the Bethe-Salpeter equation (on r²SCAN's bands) predicts that trigonal Tl₆ZrSi₂F₁₈ (space group P3̄1m, No. 162) has a BSE binding energy of the lowest singlet exciton of 0.951 eV, a total oscillator strength f_tot of the first bright exciton of 1.56 per nm³, a lowest bright exciton oscillator strength for optimally polarised light of 4.7 per nm³ and an E(S1) − E(T1) of 1056.2 meV.
the Bethe-Salpeter equation (on r²SCAN's bands) predicts that monoclinic TiSiAs₄O₁₄ (space group C2, No. 5) (gap: G0W0) has a BSE binding energy of the lowest singlet exciton of 1.468 eV and an E(S1) − E(T1) of 61.1 meV.
the Bethe-Salpeter equation (on r²SCAN's bands) predicts that LiCeNF2 (space group Cmcm) has a BSE binding energy of the lowest singlet exciton of 0.669 eV, an energy separation from S1 to the first bright excitonic state of 0.000 meV, a total oscillator strength f_tot of the first bright exciton of 0.67 per nm³, a lowest bright exciton oscillator strength for optimally polarised light of 2.0 per nm³ and an E(S1) − E(T1) of 102.8 meV.
the Bethe-Salpeter equation (on r²SCAN's bands) gives KCN4 (space group C2/m) a BSE binding energy of the lowest singlet exciton of 2.179 eV, an energy separation from S1 to the first bright excitonic state of 284 meV, a total oscillator strength f_tot of the first bright exciton of 0.14 per nm³, a lowest bright exciton oscillator strength for optimally polarised light of 0.4 per nm³ and an E(S1) − E(T1) of 1205.1 meV.
the Bethe-Salpeter equation (on r²SCAN's bands) gives orthorhombic KCa₂ScO₄ (space group Cmmm, No. 65) (gap: G0W0) a BSE binding energy of the lowest singlet exciton of 0.640 eV and an E(S1) − E(T1) of 97.8 meV.
the Bethe-Salpeter equation (on r²SCAN's bands) predicts that RbTaWO6 (space group Imma) has a BSE binding energy of the lowest singlet exciton of 0.777 eV, an energy separation from S1 to the first bright excitonic state of 274 meV, an energy of the first non-dark singlet exciton relative to the lowest singlet of 198 meV, a total oscillator strength f_tot of the first bright exciton of 0.26 per nm³, a lowest bright exciton oscillator strength for optimally polarised light of 0.8 per nm³ and an E(S1) − E(T1) of 135.0 meV.
the Bethe-Salpeter equation (on r²SCAN's bands) gives rhombohedral CsAgF₆ (space group R3̄, No. 148) a BSE binding energy of the lowest singlet exciton of 3.389 eV, an energy separation from S1 to the first bright excitonic state of 1593 meV, a total oscillator strength f_tot of the first bright exciton of 0.12 per nm³ and an E(S1) − E(T1) of 489.6 meV.
the Bethe-Salpeter equation (on r²SCAN's bands) predicts that rhombohedral Ga₂ZrCl₆ (space group R3̄, No. 148) has a BSE binding energy of the lowest singlet exciton of 0.835 eV, an energy separation from S1 to the first bright excitonic state of 0.000 meV, a total oscillator strength f_tot of the first bright exciton of 1.76 per nm³ and an E(S1) − E(T1) of 154.7 meV.
the Bethe-Salpeter equation (on r²SCAN's bands) predicts that KCu2NbS4 (space group Ama2) has a BSE binding energy of the lowest singlet exciton of 0.510 eV, an energy of the first non-dark singlet exciton relative to the lowest singlet of 140 meV and an E(S1) − E(T1) of 64.0 meV.
the Bethe-Salpeter equation (on r²SCAN's bands) gives orthorhombic GeBrF (space group P2₁2₁2₁, No. 19) (gap: HSE06) a BSE binding energy of the lowest singlet exciton of 0.498 eV, an energy separation from S1 to the first bright excitonic state of 0.000 meV, an energy of the first non-dark singlet exciton relative to the lowest singlet of 0.000 meV, a total oscillator strength f_tot of the first bright exciton of 0.67 per nm³, a lowest bright exciton oscillator strength for optimally polarised light of 2.0 per nm³ and an E(S1) − E(T1) of 690.0 meV.
the Bethe-Salpeter equation (on r²SCAN's bands) predicts that tetragonal Li₂BaGeS₄ (space group I4̄2m, No. 121) has a BSE binding energy of the lowest singlet exciton of 0.256 eV.
the Bethe-Salpeter equation (on r²SCAN's bands) predicts that chalcopyrite NaPN₂ (space group I4̄2d, No. 122) has a BSE binding energy of the lowest singlet exciton of 0.714 eV, an energy separation from S1 to the first bright excitonic state of 0.000 meV, a total oscillator strength f_tot of the first bright exciton of 3.40 per nm³, a lowest bright exciton oscillator strength for optimally polarised light of 5.1 per nm³ and an E(S1) − E(T1) of 172.1 meV.
the Bethe-Salpeter equation (on r²SCAN's bands) predicts that orthorhombic KPO₃ (space group Pnma, No. 62) (gap: G0W0) has a BSE binding energy of the lowest singlet exciton of 1.395 eV, an energy separation from S1 to the first bright excitonic state of 0.000 meV, an energy of the first non-dark singlet exciton relative to the lowest singlet of 0.000 meV, a total oscillator strength f_tot of the first bright exciton of 0.23 per nm³, a lowest bright exciton oscillator strength for optimally polarised light of 0.7 per nm³ and an E(S1) − E(T1) of 199.9 meV.
the Bethe-Salpeter equation (on r²SCAN's bands) predicts that orthorhombic Tl₂BiF₅ (space group Amm2, No. 38) has a BSE binding energy of the lowest singlet exciton of 0.680 eV, an energy separation from S1 to the first bright excitonic state of 156 meV, a total oscillator strength f_tot of the first bright exciton of 3.47 per nm³, a lowest bright exciton oscillator strength for optimally polarised light of 10.4 per nm³ and an E(S1) − E(T1) of 473.9 meV.
the Bethe-Salpeter equation (on r²SCAN's bands) predicts that hexagonal ScOCl (space group P6̄m2, No. 187) has a BSE binding energy of the lowest singlet exciton of 0.569 eV, an energy separation from S1 to the first bright excitonic state of 406 meV, an energy of the first non-dark singlet exciton relative to the lowest singlet of 406 meV and an E(S1) − E(T1) of 14.6 meV.
the Bethe-Salpeter equation (on r²SCAN's bands) predicts that trigonal Sc₂Br₃Cl₃ (space group P31m, No. 157) has a BSE binding energy of the lowest singlet exciton of 1.343 eV, an energy separation from S1 to the first bright excitonic state of 96 meV, a total oscillator strength f_tot of the first bright exciton of 1.94 per nm³ and an E(S1) − E(T1) of 54.3 meV.
the Bethe-Salpeter equation (on r²SCAN's bands) predicts that vacancy-ordered double perovskite Tl2ZrCl6 (space group Fm-3m) has a BSE binding energy of the lowest singlet exciton of 1.217 eV, an energy separation from S1 to the first bright excitonic state of 300 meV, a total oscillator strength f_tot of the first bright exciton of 1.90 per nm³ and an E(S1) − E(T1) of 189.3 meV.
the Bethe-Salpeter equation (on r²SCAN's bands) predicts that hexagonal AlH₃ (space group P6₃/mmc, No. 194) has a BSE binding energy of the lowest singlet exciton of 0.999 eV, an energy separation from S1 to the first bright excitonic state of 568 meV, a total oscillator strength f_tot of the first bright exciton of 2.68 per nm³, a lowest bright exciton oscillator strength for optimally polarised light of 4.0 per nm³ and an E(S1) − E(T1) of 212.2 meV.
the Bethe-Salpeter equation (on r²SCAN's bands) gives orthorhombic CsHBr₂ (space group Immm, No. 71) a BSE binding energy of the lowest singlet exciton of 1.503 eV, an energy separation from S1 to the first bright excitonic state of 0.000 meV, an energy of the first non-dark singlet exciton relative to the lowest singlet of 0.000 meV, a total oscillator strength f_tot of the first bright exciton of 9.76 per nm³, a lowest bright exciton oscillator strength for optimally polarised light of 29.3 per nm³ and an E(S1) − E(T1) of 1096.0 meV.
the Bethe-Salpeter equation (on r²SCAN's bands) gives rhombohedral Na₃CrO₃F₃ (space group R3, No. 146) a BSE binding energy of the lowest singlet exciton of 3.639 eV, an energy separation from S1 to the first bright excitonic state of 1221 meV, a total oscillator strength f_tot of the first bright exciton of 0.38 per nm³, a lowest bright exciton oscillator strength for optimally polarised light of 0.6 per nm³ and an E(S1) − E(T1) of 605.3 meV.
the Bethe-Salpeter equation (on r²SCAN's bands) gives orthorhombic KVO₃ (space group Pbcm, No. 57) a BSE binding energy of the lowest singlet exciton of 2.111 eV, an energy of the first non-dark singlet exciton relative to the lowest singlet of 4 meV and an E(S1) − E(T1) of 372.6 meV.
the Bethe-Salpeter equation (on r²SCAN's bands) predicts that As8O13 (space group R3m) (gap: G0W0) has a BSE binding energy of the lowest singlet exciton of 1.563 eV, an energy separation from S1 to the first bright excitonic state of 0.000 meV, an energy of the first non-dark singlet exciton relative to the lowest singlet of 0.000 meV, a total oscillator strength f_tot of the first bright exciton of 0.11 per nm³, a lowest bright exciton oscillator strength for optimally polarised light of 0.2 per nm³ and an E(S1) − E(T1) of 415.3 meV.
the Bethe-Salpeter equation (on r²SCAN's bands) predicts that orthorhombic HI (space group Cmc2₁, No. 36) has a BSE binding energy of the lowest singlet exciton of 1.433 eV, an energy separation from S1 to the first bright excitonic state of 262 meV, a total oscillator strength f_tot of the first bright exciton of 0.92 per nm³, a lowest bright exciton oscillator strength for optimally polarised light of 2.8 per nm³ and an E(S1) − E(T1) of 638.3 meV.
the Bethe-Salpeter equation (on r²SCAN's bands) predicts that K2ZnO2 (space group Ibam) has a BSE binding energy of the lowest singlet exciton of 0.568 eV, an energy separation from S1 to the first bright excitonic state of 0.000 meV, an energy of the first non-dark singlet exciton relative to the lowest singlet of 0.000 meV, a total oscillator strength f_tot of the first bright exciton of 0.50 per nm³, a lowest bright exciton oscillator strength for optimally polarised light of 1.5 per nm³ and an E(S1) − E(T1) of 184.3 meV.